Calculated properties

Formula & Space group & Case & Functional & Remark & Result \\
\hline
vacuum-separated HfO$_{2}$ (100) slab containing 6 cation planes and constructed from the non-centrosymmetric orthorhombic structure (space group Pca2_1) & - & polar axis along c, 3 H$_{2}$O adsorbed on each surface per 25 Å² cell & HSE06 on r2SCAN+rVV10 geometries & not checked against measurements; some molecules are loosely bound and turn easily; sensitive to the arrangement of H; the k-mesh can miss a band edge & χ (from bulk CBM, face with higher E$_{vac}$) 1.05 eV; electron affinity E$_{vac}$ − E$_{C}$ (bulk E$_{C}$, lower of the two faces' vacuum levels) 1.02 eV \\
SiHMe3 adsorbed on bare amorphous InGaZnO4 & - & molecular adsorption, coverage 0.86 nm⁻² & r2SCAN+rVV10 & one small patch, and a learned potential made the glass; at best metastable, as a reacted form is lower in r2SCAN+rVV10 & shortest H-Zn bond length between adsorbate and surface 1.74 Å; largest adsorption-induced change in Si-H bond length 0.067 Å; largest adsorption-induced change in Si-C bond length -0.015 Å \\
gas-phase ligand-exchange reaction Al(CH$_{3}$)$_{2}$Cl + Si$_{2}$H$_{6}$ → AlH(CH$_{3}$)$_{2}$ + SiH$_{3}$SiH$_{2}$Cl & - & - & PW6B95-D3(BJ)//ωB97X-D3(BJ) & not checked against measurements; the saddle lies below the separated products & singlet TS enthalpy relative to isolated reactants (T = 298 K) 68.1 kJ/mol \\
Rh2Si & Pnma & Rh vacancy, the 4c Rh site whose nearest neighbor is Si at 2.39 Å & r2SCAN + dilute-defect thermodynamics & not checked against measurements & E$_{f}$,eff (low T, stoichiometric composition) 1.46 eV \\
BOC(CH$_{3}$)(CHC(CH$_{3}$)(O))_ad → acac_ad + B_ad on ruthenium (10$\bar{1}$1) & - & acac: acetylacetonate & harmonic transition-state theory on RPBE//rev-vdW-DF2 & the barrier may be too low, as DFT didn't follow the whole path & log10 of the forward rate constant in s⁻¹ at 200 °C 1.3; log10 of the forward rate constant in s⁻¹ at 300 °C 3.3; log10 of the forward rate constant in s⁻¹ at 400 °C 4.7; log10 of the reverse reaction rate per site in s⁻¹ at unit coverages and 300 °C 3.3 \\
CH$_{3}$NH* → CH$_{3}$N* + H* on the Si-terminated C54-TiSi$_{2}$(111) surface & - & - & harmonic transition-state theory on RPBE//rev-vdW-DF2 & - & log10 of the forward rate constant in s⁻¹ at 200 °C 3.3; log10 of the forward rate constant in s⁻¹ at 300 °C 5.0; log10 of the forward rate constant in s⁻¹ at 400 °C 6.3; log10 of the reverse reaction rate per site in s⁻¹ at unit coverages and 300 °C 5.2 \\
TiN (titanium nitride) & #225 & pure shear stress on the (001) plane in the [100] direction & r2SCAN meta-GGA & - & effective elastic constant of the slowest sound wave at shear strain γ = 24.5% 51.7 GPa \\
SiO$_{2}$ (amorphous, surface OH: 4.1 nm⁻²) & - & band of the O-H stretch of hydrogen-bonded OH bonded to Si (the higher in wavenumber of 2 such; one mode per cell) at the reacting site before the step O-H* + Hf(NEtMe)4 → O-Hf(NEtMe)3* + HNEtMe, in-plane cell area of 1.5 nm² & DFT (PBEsol) & one small patch, and a learned potential made the glass & average length of the stretching bonds 0.991 Å \\
hydroxyl-covered wurtzite-type ZnO(0001) bearing 5.6 bridge-bonded OH groups per square nanometer & - & C atom (bonded to H and 2 C; one of 5 alike) of intact adsorbed aniline, adsorption density 0.92 nm⁻² & HSE06 ΔSCF on r2SCAN+rVV10 geometries & not checked against measurements; the slab has an unscreened polarization field; a bond of the surface opens & core-level C 1s binding-energy shift (relative to C bonded to H and 2 C in gaseous aniline, 1.39 and 1.40 Å from its heavy neighbours) -1.37 eV \\
Co(0001)-(1×1)-H with H in fcc sites & - & reaction SiMe3(NMe2) → C5H14NSi* + H* (by C-H scission; SiMe3(NMe2) = (dimethylamino)trimethylsilane), A = 0.84 nm² per cell & r2SCAN+rVV10 & - & Bader charge of the reacting Co atom at the transition state 0.29 e; Bader charge of the reacting C atom at the transition state 0.46 e; Bader charge of the reacting H atom at the transition state -0.08 e \\
reaction Mo((CH3)3CN)* + O* → Mo(CH3C(CH2)(CH3)N)* + OH* on Mo(110) & - & - & RPBE//rev-vdW-DF2 & this method puts whole depositions too far uphill; a bond is so stretched that an adsorbate may be little more than its pieces; a ligand is bound by another atom than usual & energy of reaction with all species adsorbed separately 1.16 eV \\
AuAl$_{2}$ (purple plague) & #225 & interstitial N ($\mathrm{N_{i}}$), most stable position, N coordination: 4 Al + 1 Au & r2SCAN meta-GGA & - & minimum N-Al distance 2.00 Å; minimum N-Au distance 2.21 Å; separation of the nitrogen atom from the closest ideal N-neighboring gold lattice site 1.64 Å \\
chlorine-terminated Si(001)-2×1 surface, in-plane strain −3.0% (positive = tensile) & - & reaction C (second layer) + Si (top layer) → C (top layer) + Si (second layer) (direct exchange between the top two layers; the two bonded atoms swap places directly, with no adatom or vacancy to help), A = 2.22 nm² per surface cell & transition-state theory on rev-vdW-DF2//r2SCAN+rVV10 & not checked against measurements & common logarithm of the reaction rate constant over the barrier (s⁻¹) at T = 400 °C -12.2; common logarithm of the reaction rate constant over the barrier (s⁻¹) at T = 600 °C -6.3; common logarithm of the reaction rate constant over the barrier (s⁻¹) at T = 800 °C -2.6; common logarithm of the reaction rate constant over the barrier (s⁻¹) at T = 1000 °C 0.0 \\
YAl$_{3}$N$_{4}$ & #8 & Ni substituting for Al ($\mathrm{Ni_{Al}}$), ordered alloy, Wyckoff position 2a, coordinated by 4 N at an average distance of 1.96 Å, chemical potentials referenced to the elemental phases & r2SCAN with HSE06 band edges & not checked against measurements & defect formation energy at mid-gap 4.22 eV; most stable charge state with the Fermi level at midgap -1 e \\
monoclinic ZrO2 & P21/c & F on O's site next to a vacancy of O, charge 0, spin 1/2, on the O site with 4 Zr at a mean 2.21 Å and the O site with 3 Zr at a mean 2.09 Å, about C1 symmetry, nucleus: Zr with 5 O at 2.11 to 2.23 Å and 1 F at 2.23 Å, with the most spin & PBEsol on HSE06 geometries & hardly checked against measurements for such a metal; the orbital term is left out, and may be large; the isotropic part lacks core polarization & axial hyperfine parameter b of ⁹¹Zr (defined by A∥ = a + 2b) -9.73 MHz \\
amorphous In-Ga-Zn oxide (In:Ga:Zn = 3:1:1) & - & O atom (bonded to 2 In, 1 Ga and 1 Zn; 3.21 Å from the defect) at an O vacancy holding one H (charge +1; as H on metal; the missing O was bonded to 2 In and 2 Zn; nearest metals Zn at 1.8 Å, In at 2.2 Å, Zn at 2.6 Å, In at 3.1 Å and Ga at 3.1 Å) & r2SCAN meta-GGA & not checked against measurements; a learned potential made the glass; without the cell's charged background, about 0.2 eV higher per unit of positive charge; with the core hole its sign may differ & O 1s binding energy shift in the initial-state approximation, relative to the O mean in the pristine film 0.44 eV; defect-induced initial-state shift in the O 1s binding energy of the same atom 0.22 eV \\
a-InGaZnO (In:Ga:Zn = 10:1:1) & - & O atom (bonded to 2 In and 1 Ga at 1.86 to 2.15 Å), sample 2, generated by quenching, no defect introduced & HSE06 on r2SCAN geometries & such values missed their lab check; a learned potential made the glass & ¹⁷O NMR quadrupolar coupling parameter C_Q 4.30 MHz \\
Si(100)-(2×1), with one Cl on each dimer atom & - & etch step (*Ge)2SiCl2 → the surface without it + SiCl2(g) (SiCl2 leaving; once the site has reacted with 1 Cl2; Ge in place of three of the site's Si neighbours), 1.18 nm² cell & RPBE//r2SCAN+rVV10 & r2SCAN+rVV10 missed its lab check on barriers; includes the strain of a crowded layer; the saddle may be that of another motion & E$_{a}$ 0.01 eV; transition-state energy relative to the adsorbed products 0.44 eV; overall barrier including desorption (largest rise from any state to a later one) 0.01 eV \\
CH$_{3}$C(CH$_{3}$)N(a) → CH$_{3}$C(CH$_{2}$)N(a) + H(a) on the Si-terminated (110) face of Mo$_{3}$Si & - & - & RPBE//rev-vdW-DF2 & - & activation energy (E$_{a}$) relative to the adsorbed reactant state 1.22 eV \\
Cu adatom on free-standing monolayer 2H-WSe$_{2}$ & - & - & HSE06 hybrid DFT & not checked against measurements & formation energy of the neutral defect relative to bulk fcc Cu 2.51 eV \\
O vacancy near the interface of amorphous Al$_{2}$O$_{3}$ on bixbyite In$_{2}$O$_{3}$(001) & - & 7.3 Å into the bixbyite In2O3 from interface 1, at a site bonded to 4 In & TASK & one site in one model; not converged with the cell's size; the same calculation in HSE06 missed its lab check & effective correlation energy U (negative for negative-U behavior), charge state +1 -0.08 eV \\
otherwise H-covered Ge(110) & - & band of the Si-H stretch of SiH3 bonded to Si (2 modes per cell) at the reacting site after the step Si2H6(g) → Si2H5* + H* (at two bonded surface atoms (bare Ge and bare Ge)), 1.4 nm² cell & rev-vdW-DF2 & not checked against measurements; the product may have lower forms & out-of-plane IR intensity per cell 66 km/mol \\
the reaction Ti(N(CH3)2)2(C2H5)Cl* → Ti(N(CH3)2)2(C2H4)Cl* + H* on Al-terminated Al3Ti(110) & - & - & rev-vdW-DF2 & this method puts whole depositions too far uphill & energy of reaction with all species adsorbed separately 0.46 eV \\
gas-phase ion-pair formation e⁻ + GePhCl3 → GeCl3⁻ + Ph⁺ + e⁻ & - & - & PBE0-D3(BJ)//ωB97X-D3(BJ) & not checked against measurements & reaction threshold energy from thermochemistry at 0 K 8.12 eV \\